Simulation summary

- the reaction PtO(acac)* → PtO* + acac* on Pt(111), acac: acetylacetonate: rev-vdW-DF2 d<sub>TS</sub>(Pt-O), breaking bond 2.09 Å, magnitude of the imaginary vibrational wavenumber at the saddle point, slab kept rigid 212 1/cm, net Bader charge of the adsorbate at the transition state -0.03 e, zero-point energy contribution to the forward activation barrier -0.05 eV